crystal	symmetry	case	method	remark	defect formation energy [eV]
TiAl3	R-3m, #166	neutral Ti vacancy (V_Ti), 36-atom supercell, Ti-rich conditions	TM	doubtful: it includes the strain energy of another functional's geometry	2.74
Ca2IrB	R3m	neutral B vacancy, 28-atom cell, from the pure elements	HSE06	doubtful: it includes the strain energy of another functional's geometry	1.11
Pt2Cu3	Pm, #6	neutral antisite Cu on the Pt sublattice (Cu_Pt) (site 1 of 4), 30-atom supercell, Cu-rich conditions	PBEsol	-	-0.15
Pd7Cu	Fm-3m, #225	neutral Cu vacancy (V_Cu), 32-atom supercell, Pd-rich conditions	HSE06	doubtful: it includes the strain energy of another functional's geometry	0.97
ZrNi3Ge2Si2	Pm, #6	neutral antisite Si on the Ge sublattice (Si_Ge) (6-fold site), relative to the pure elements, supercell of 32 atoms	PBEsol	-	-0.76
RuCo3Ge3Si	R3, #146	neutral antisite Si on the Ru sublattice (Si_Ru), relative to the pure elements, supercell of 32 atoms	PET-OMat-S (machine-learned potential)	-	2.57
CrPd14Te	P4/mmm, #123	neutral Pd vacancy (V_Pd) (site 1 of 5), relative to the pure elements, supercell of 32 atoms	MACE-MPA-0 (machine-learned potential)	-	1.34
FeNiZn2	P4mm	neutral Fe-on-Zn antisite (next to 4 Ni and 8 Zn), 32-atom cell, from the pure elements	MACE-MPA-0 (machine-learned potential)	-	0.45
YSc2Al3N6	P-3m1, #164	neutral Sc vacancy (V_Sc), relative to the pure elements, supercell of 48 atoms	SevenNet-0+D3(BJ) (machine-learned potential)	-	8.19
Nb2V2CN3	P3m1	neutral N interstitial, 32-atom cell, from the pure elements	HSE06	doubtful: it includes the strain energy of another functional's geometry	3.77
GaAl5P6	P31m	neutral P vacancy (site 1 of 3), 36-atom cell, from the pure elements	LDA	doubtful: it includes the strain energy of another functional's geometry	3.86
CuCo2Te4	I41/amd	neutral Te-on-Cu antisite, 28-atom cell, from the pure elements	r2SCAN+rVV10	-	2.86